Simulation summary

We ran HISS on P on C's site near the interface of SiO2 on the polar faces of 4H-SiC (1.2 Å into the 4H-SiC from interface 1, the Si face, (0001), of 4H-SiC against SiO2, at a site bonded to 4 Si, Fermi level at the VBM of 4H-SiC, against black P and graphite) (remark: one site in one model; not checked against measurements) and found that its ΔH_f (q = +1) is -0.92 eV.
When a Si vacancy near the interface of SiO2 on Si(001) (model 3) (4.9 Å into the Si from interface 1, at a site bonded to 4 Si, Fermi level at the VBM of Si, against Si) is calculated with HSE06 (remark: one site in one model; not checked against measurements), the ΔH_f (q = +2) is 3.83 eV, the ΔH_f (q = +1) is 3.59 eV and the ΔH_f (q = -2) is 5.19 eV.